When Pt on Si's site in α-quartz SiO2 in P3221 (in its lowest form at each charge) is calculated with DFT-HSE06 (remark: the supercell may bias an open shell's anisotropy; not checked against measurements), the lowest principal value of the force dipole tensor at defect charge q = 0 (positive when it dilates the crystal) is -2.6 eV, the intermediate principal elastic dipole component, charge 0 (sign convention: positive = expansive) is 3.9 eV and the maximum eigenvalue of the elastic dipole tensor Pij for q = 0 (positive = expansive) is 14.3 eV.
We ran HSE06 on r²SCAN geometries on an O atom (bonded to 2 In and 1 Ga; 2.54 Å from the defect) at an O vacancy holding one H (charge +1; as H on metal; the missing O was bonded to 1 In, 1 Ga and 1 Zn; nearest metals Ga at 1.7 Å, Zn at 2.0 Å, In at 2.3 Å, Ga at 2.8 Å and Ga at 3.3 Å) in low-density a-InGaZnO₄ model with ρ = 5.53 g·cm⁻³ (remark: such values missed their lab check; a learned potential made the glass; includes a lasting rearrangement of the glass) and found that its ¹⁷O quadrupolar coupling constant C_Q is 6.20 MHz.
When a C atom (in C3H9AlNO; bonded to H, O and 2 C) of the adsorbed product of the step N-AlMe(OiPr)* + NH3 → N-Al(NH2)(OiPr)* + CH4 (earlier: AlMe2(OiPr) monomer binds at N-H and loses Me as CH4) on β-Si3N4(0001) with 6.0 NH2 and 6.0 NH per nm² (coverage 0.67 per nm²) is calculated with PBEsol ΔSCF on r²SCAN+rVV10 geometries (remark: its lab check passed, but had no case like this; the product may have lower forms), the EB(C 1s) (adsorbate-free surface E_vac = 0, calibrated to one experimental line) is 290.42 eV.
When an ordered monolayer of the phosphonic acid C11H25O3P (R-PO(OH)2 → RPO3H* + ½ H2, R = undecyl) on bare Mo(110) (4.77 molecules per nm², 1 per cell) is calculated with optB88-vdW on rev-vdW-DF2 geometries (remark: not checked against measurements), the SAM formation energy per molecule vs the unfunctionalized surface and gas-phase precursor (negative if exothermic) is -4.16 eV.